Calculations on the reaction O-H* + ReF6 → O-ReF5* + HF (first ligand exchange) on silanol-terminated SiO<sub>2</sub>(101) in the α-cristobalite structure, α<sub>OH</sub> = 4.9 OH/nm² (single silanols only) (1.63 nm² surface cell) with transition-state theory on RPBE//r2SCAN+rVV10 (remark: r2SCAN+rVV10 missed its lab check on barriers) yield a log rate (base 10, s⁻¹ per free site) with the gas at 1 Torr as the initial state, at 100 °C of -18.8, a log rate (base 10, s⁻¹ per free site) with the gas at 1 Torr as the initial state, at 200 °C of -14.9, a log rate (base 10, s⁻¹ per free site) with the gas at 1 Torr as the initial state, at 300 °C of -12.3 and a log rate (base 10, s⁻¹ per free site) with the gas at 1 Torr as the initial state, at 400 °C of -10.5.